{"formula": "fluorinated m-HfO2(001) with 7.6 bridging F/nm²", "case": "surface Hf atom (bonded to 4 O and 2 F, and to Cl of the adsorbate; 1.0 Å below the adsorbate-free surface's top heavy atom) beside intact adsorbed BCl3, coverage 0.95 × 10¹⁴ cm⁻²", "xc": "r2SCAN ΔSCF on r2SCAN+rVV10 geometries", "remark": "its lab check passed, but had no case like this; one of several forms of this termination; the surface is metastable, as it has a lower form; partly dissociated, with a bond stretched by over 18%; its calibration, in a metal, may not carry over; less sure for a transition metal in a compound", "BE(Hf 4f7/2) relative to E_vac of the surface prior to adsorption (single-line experimental calibration) [eV]": 23.07}